Computed values

4H-SiC [P63mc], Cd on Si's site, 4H polytype, hexagonal (h) Si site, charge -2, no free-carrier scattering, averaged over directions | PBEsol (partly with r2SCAN force constants) + T-matrix and Boltzmann transport (remark: the same calculation in r2SCAN missed its lab check on dopants that give free carriers; the defect's scattering is probably a little low; rough, as it's largely extrapolated to long waves; from a small supercell, whose images affect the defect strongly) | κL at room temperature with 1 × 10²¹ defects/cm³ 52.2 W/(m K)
C [Fd-3m], H on C's site, charge +1, H relaxed off the site, no free-carrier scattering | r2SCAN + T-matrix and Boltzmann transport (remark: this method missed its lab check on dopants that give free carriers) | κL at room temperature with 1 × 10¹⁷ defects/cm³ 2330 W/(m K) | phononic thermal conductivity at room temperature with 1 × 10¹⁸ defects per cubic centimeter 2210 W/(m K) | lattice thermal conductivity at room temperature for a defect concentration of 1 × 10¹⁹ cm⁻³ 1580 W/(m K) | lattice thermal conductivity (LTC) with 1 × 10^20 defects/cm^3 at room temperature 667 W/(m K) | κL at room temperature with 1 × 10²¹ defects/cm³ 236 W/(m K)
wurtzite AlN [P63mc], Mn on Al's site, charge +2, 2 unpaired electrons, no free-carrier scattering, 1e20 defects/cm³ | r2SCAN + T-matrix and Boltzmann transport (remark: this method missed its lab check on dopants that give free carriers; the defect's scattering is probably a little low; leaves out scattering by the defect's spin or reorientation) | phonon thermal conductivity normal to the c-axis at room temperature 198 W/(m K) | lattice contribution to the thermal conductivity in the c direction at room temperature 182 W/(m K)
gallium monophosphide, carbon substituting for gallium, charge state -1, off-center C, free-carrier scattering neglected | PBEsol (partly with r2SCAN force constants) + T-matrix and Boltzmann transport (remark: the same calculation in r2SCAN missed its lab check on dopants that give free carriers; the defect's scattering is probably a little low; from a small supercell, whose images affect the defect strongly) | κL at room temperature with 1 × 10¹⁷ defects/cm³ 96.6 W/(m K) | phononic thermal conductivity at room temperature with 1 × 10¹⁸ defects per cubic centimeter 93.5 W/(m K) | lattice thermal conductivity at room temperature for a defect concentration of 1 × 10¹⁹ cm⁻³ 73.8 W/(m K) | lattice thermal conductivity (LTC) with 1 × 10^20 defects/cm^3 at room temperature 35.8 W/(m K) | κL at room temperature with 1 × 10²¹ defects/cm³ 13.9 W/(m K)
diamond cubic Si [Fd-3m], interstitial As, charge +1, no free-carrier scattering | PBEsol (partly with r2SCAN force constants) + T-matrix and Boltzmann transport (remark: the same calculation in r2SCAN missed its lab check on dopants that give free carriers; rough, as it's largely extrapolated to long waves; from a small supercell, whose images affect the defect strongly) | κL at room temperature with 1 × 10²¹ defects/cm³ 19.0 W/(m K)
alpha-Ga2O3 [R-3c], F on O's site, charge +1, no free-carrier scattering, 1e20 defects/cm³, averaged over directions | r2SCAN + T-matrix and Boltzmann transport (remark: this method missed its lab check on dopants that give free carriers) | κ_lat at room temperature with the defects modeled as pure mass disorder 16.3 W/(m K)
corundum (aluminum(III) oxide), interstitial silicon atom, charge state +4, free-carrier scattering neglected, defect concentration 1 × 10²⁰ cm⁻³, directionally averaged | r2SCAN + T-matrix and Boltzmann transport (remark: this method missed its lab check on dopants that give free carriers; the defect's scattering is probably a little low) | lattice thermal conductivity κL at room temperature for a boundary mean free path of 20 nm 9.73 W/(m K) | lattice thermal conductivity κL at room temperature for a boundary mean free path of 100 nm 15.2 W/(m K) | lattice thermal conductivity κL at room temperature for a boundary mean free path of 1000 nm 22.8 W/(m K)
cubic boron nitride, interstitial phosphorus atom, q = +1, no scattering by free electrons or holes | r2SCAN + T-matrix and Boltzmann transport (remark: this method missed its lab check on dopants that give free carriers; the defect's scattering is probably a little low) | κL at room temperature with 1 × 10¹⁷ defects/cm³ 811 W/(m K) | phononic thermal conductivity at room temperature with 1 × 10¹⁸ defects per cubic centimeter 779 W/(m K) | lattice thermal conductivity at room temperature for a defect concentration of 1 × 10¹⁹ cm⁻³ 592 W/(m K) | lattice thermal conductivity (LTC) with 1 × 10^20 defects/cm^3 at room temperature 247 W/(m K)